Simulation summary

Q: What does Boltzmann equation in r²SCAN+rVV10 give for AgAl(AsO4)F [Pnna] (temperature: 300)?
A: The mean width of the phonons, as a share of their frequency, in r2SCAN with dispersion forces at 300 K is 5.0 % and the share of the lattice thermal conductivity that is tunnelling between modes in r2SCAN with dispersion forces at 300 K is 52 %.

Q: What does Boltzmann equation in r²SCAN+rVV10 give for smithite (AgAsS2) [C2/c] (temperature: 300)?
A: The mean width of the phonons, as a share of their frequency, in r2SCAN with dispersion forces at 300 K is 11.1 %.

Q: What does Boltzmann equation in r²SCAN+rVV10 give for BS [No. 12] (temperature: 300)?
A: The mean width of the phonons, as a share of their frequency, in r2SCAN with dispersion forces at 300 K is 0.3 % and the share of the lattice thermal conductivity that is tunnelling between modes at 300 K by the Boltzmann equation in r2SCAN is 0.14 %.